Simulation summary

compound & space group & functional & B0 [GPa] \\
\hline
orthorhombic CsKGa2O(BO3)2 & C222_1, orthorhombic & r2SCAN & 30 \\
trigonal NaSrAlH2F4 & P321, trigonal & r²SCAN+rVV10 & 40 \\
orthorhombic Rb2CuNbTe4 & Fddd, orthorhombic & r²SCAN+rVV10 & 18 \\
monoclinic Al7BN8 & Cm, monoclinic & r2SCAN & 221 \\
orthorhombic Rb2SnO3 & Cmcm, orthorhombic & r2SCAN & 51 \\
tetragonal Ti7TaAu8 & P4mm, tetragonal & r2SCAN & 165 \\
rhombohedral Zn2Mo3O8 & R-3m, rhombohedral & r2SCAN & 181 \\
orthorhombic BaCeO3 & Imma, orthorhombic & r2SCAN & 119 \\
cubic Bi12TaO20 & I23, cubic & r²SCAN+rVV10 & 60 \\
NiRh3Al5O & I-4m2 & r2SCAN & 195 \\
triclinic RbCu3Ni4(P2O6F)(P2O7)3 & P1, triclinic & r²SCAN+U & 86 \\
hexagonal Zr3C2Po & P6_3/mmc, hexagonal & r2SCAN & 152 \\
tetragonal TaZnAl2 & P4/mmm, tetragonal & r2SCAN & 131 \\
MoTeO6 & P-1 & r2SCAN & 80 \\
orthorhombic PbIn2S4 & Pnma, orthorhombic & r²SCAN+rVV10 & 69 \\
V10Re3Fe3Sb2 & I4/mmm & r2SCAN & 143 \\